Computed values

At the SCAN+rVV10 level, La-site Ba (Ba_{La}) in lanthanum palladium selenide LaPd4Se2 [P42/mnm] (1 out of 4) shows a density of states within about 0.4 eV of the Fermi level of 0.493 states/eV per atom.
According to HSE06, the (010) surface of Sc5GaN6 [C2/m] (9.4 Å film) has an ionization potential of 4.0 eV.